Within HSE06+SOC, CuAsS₂ (Pnma) is found to have a carrier concentration n = p in the undoped material at 600 K of 3.3e+15 cm⁻³ and a carrier concentration n = p in the undoped material at 900 K of 2.5e+17 cm⁻³.
Mg2(SO3)(SO4) (P-1) was studied in r2SCAN meta-GGA (remark: without LO-TO splitting), where its top zone-centre optical mode equals 1254 cm^-1.
Y2CSe (R3m) was studied in r2SCAN meta-GGA, where its average phonon frequency of the Y atoms equals 161 cm^-1, its average phonon frequency of the C atoms equals 397 cm^-1 and its average phonon frequency of the Se atoms equals 146 cm^-1.
Mo₂Tl₃LiO₈ (P6₃mc) was studied in r2SCAN meta-GGA, where its powder SHG coefficient equals 1.75 pm/V, its maximum SHG coefficient d for parallel pump and harmonic polarizations equals 2.06 pm/V and its Miller's ratio equals 0.068 pm/V.